First-principles data

r2SCAN with a full core hole predicts that an O atom (of a hydroxyl; neighbours In at 2.21 Å (which has 6 O), In at 2.30 Å (5 O), In at 2.37 Å (6 O); H at 0.970 Å; 0.97 Å from the defect) at interstitial H (charge +1; as a hydroxyl; nearest metals In at 2.6 Å, In at 2.6 Å, In at 2.9 Å, In at 3.4 Å and In at 3.5 Å) in indium zinc oxide (amorphous, 2 In per 1 Zn) (remark: such values missed their lab check; a learned potential made the glass) has a chemical shift of the O K absorption edge onset vs. the same atom with the defect absent of 2.15 eV and a defect-induced shift of the same atom's O K-edge absorption centroid of 0.88 eV.